{"formula": "Mg2CdZn2Se5", "sg": "Imm2", "xc": "HSE06", "computed band-gap energy [eV]": 2.42}
{"formula": "RuIn3Al8Sb12 (ruthenium indium aluminum antimonide)", "sg": "P1", "xc": "r²SCAN+rVV10", "computed band-gap energy [eV]": 0.23}
{"formula": "Zr3C", "sg": "R-3m", "xc": "PBEsol", "computed band-gap energy [eV]": 0.00}
{"formula": "Mg11Zn24SnO36 (magnesium zinc tin oxide)", "sg": "Fmm2", "xc": "r²SCANh", "computed band-gap energy [eV]": 1.45}
{"formula": "In2SnTe (indium tin telluride)", "sg": "I-42d", "xc": "r²SCANh", "computed band-gap energy [eV]": 0.45}
{"formula": "skutterudite Sn3Ir2Se3", "xc": "HSE06", "computed band-gap energy [eV]": 1.13}
{"formula": "Ga2AlAsSe3", "sg": "Cm", "xc": "DD-RSH-CAM with spin-orbit coupling", "computed band-gap energy [eV]": 1.65}
{"formula": "ScGa3O6 (scandium gallium oxide)", "sg": "R3", "xc": "r²SCAN+U", "computed band-gap energy [eV]": 4.13}
{"formula": "Zn2Al2S5 (zinc aluminum sulfide)", "sg": "C2", "xc": "DD-RSH-CAM with spin-orbit coupling", "computed band-gap energy [eV]": 4.57}
{"formula": "Cs2AsP2", "sg": "Fmmm", "xc": "r²SCAN+rVV10", "computed band-gap energy [eV]": 0.82}
{"formula": "ZrVAl", "sg": "I4/mmm", "xc": "r2SCAN", "computed band-gap energy [eV]": 0.00}
{"formula": "VWO4 (vanadium tungsten oxide)", "sg": "Pbcn", "xc": "r2SCAN", "computed band-gap energy [eV]": 0.00}
{"formula": "Na15Ba12RhAs16 (sodium barium rhodium arsenide)", "sg": "P1", "xc": "r²SCAN+rVV10", "computed band-gap energy [eV]": 0.00}
{"formula": "Li4Cr3Ti3V2O16", "sg": "Cm", "xc": "HSE06", "computed band-gap energy [eV]": 2.03}
{"formula": "Sc6F (scandium fluoride)", "sg": "P-31m", "case": "NM calculation", "xc": "r2SCAN", "computed band-gap energy [eV]": 0.00}
{"formula": "DyCu2Ga2 intermetallic", "sg": "P4/nmm", "xc": "r2SCAN", "remark": "4f levels left out", "computed band-gap energy [eV]": 0.00}